{"formula": "montroydite (HgO)", "case": "+3.38% shear deformation between [100] and [001]", "xc": "LDA", "energy relative to the unstrained cell [meV/atom]": 0.532, "shear stress [GPa]": 0.332}
{"formula": "ordered Mg0.2Cd0.8Se0.4Te0.6", "sg": "No. 160", "case": "pressurized to 4 GPa", "xc": "HSE06", "computed smallest direct gap [eV]": 1.340}
{"formula": "MnO", "sg": "No. 36", "case": "-3% biaxial strain parallel to (001), zero out-of-plane strain", "xc": "HSE06", "magnetic moment [μB per atom]": 0.0}
{"formula": "CdSiAsN", "sg": "No. 24", "xc": "HISS", "remark": "doubtful: it includes the strain energy of another functional's geometry", "energy of mixing from CdSiAs2 and CdSiN2 in the I-42d structure [meV/atom]": 218.7}
{"formula": "Fe3AlSi2", "sg": "No. 123", "xc": "HSE06", "volume [Å³ per atom]": 10}
{"formula": "Rb3RhF6", "sg": "No. 148", "xc": "PBEsol", "mean electronic relative permittivity": 2.369, "long-wavelength refractive index (mean over directions)": 1.539, "birefringence (extraordinary less ordinary index)": 0.007}
{"formula": "RbZnP", "sg": "No. 194", "xc": "PBEsol", "remark": "doubtful", "static dielectric constant": 12}
{"formula": "LiNbO3-type MgTiO3", "sg": "No. 161", "expt.": "MgTiO3 (R-3): formation enthalpy = -1571.8 kJ/mol, or -3.2581 eV/atom (298 K)", "xc": "RPA@r2SCAN", "formation energy [eV per atom]": -3.2}
{"formula": "MgTiIrAl", "sg": "No. 216", "xc": "PET-OMAD-S (machine-learned potential)", "shear modulus (Hill average) [GPa]": 59.11, "Young's modulus (Hill average) [GPa]": 156.5, "elastic constant C11 [GPa]": 183.5, "elastic constant C12 [GPa]": 130.7, "elastic constant C44 [GPa]": 100.5, "Poisson's ratio (Hill average)": 0.324}
{"formula": "ordered Mg0.5Zn0.5Se", "sg": "No. 115", "case": "+0.75% biaxial strain parallel to (001)", "xc": "PET-OMat-S (machine-learned potential)", "energy relative to the unstrained cell [meV/atom]": 0.526, "mean in-plane stress, positive in tension [GPa]": 0.442}
{"formula": "NiCo2Sn2", "sg": "P-6m2", "xc": "HSE06", "remark": "not the ground state; doubtful", "formation energy [eV per atom]": -0.2}
{"formula": "Li2MgCl2Br2", "sg": "No. 65", "xc": "r2SCAN+D4", "lowest optical phonon at the zone centre (negative if imaginary) [cm⁻¹]": 77.72, "mean electronic relative permittivity": 2.996, "long-wavelength refractive index (mean over directions)": 1.731}
{"formula": "In2GaAl2P3Sb2", "sg": "Cm", "xc": "HSE06", "density [g/cm³]": 4.472, "mean distance to the nearest neighbour [Å]": 2.470, "lattice constant a [Å]": 21.74, "lattice constant b [Å]": 4.156, "lattice constant c [Å]": 5.884, "β of the conventional cell [°]": 105.5}
{"formula": "Rb2NiBr5", "sg": "No. 107", "case": "in the Cs2NiBr5 lattice", "xc": "MS1", "largest spin moment on one atom [μB]": 0.950}
{"formula": "InAlSe2", "sg": "Cc", "xc": "PBEsol", "remark": "doubtful: it relaxed to a cell whose proportions differ from the given one's by over 8%", "elastic Debye temperature [K]": 195.8}
{"formula": "RbKCaH4", "sg": "No. 107", "case": "+1.8% shear deformation between [001] and [100]", "xc": "r²SCAN", "mean distance to the nearest neighbour [Å]": 2.409, "shortest distance from Rb to its first shell of neighbours [Å]": 2.799, "longest distance from Rb to its first shell of neighbours [Å]": 3.147}